crystal	system	theory	remark	electronic energy of the doublet relative to the sextet [eV]
gaseous FeF2(CO)4⁺	sextet, cation of: tetracarbonyldifluoroiron	PBE0-D3(BJ)//ωB97X-D3(BJ)	a ground state's spin is unsure	0.32
gaseous CoS2	name: cobalt disulfide	B2GP-PLYP-D3(BJ)//ωB97X-D3(BJ)	the doublet is spin-contaminated, so the true gap may differ much; a ground state's spin is unsure	0.02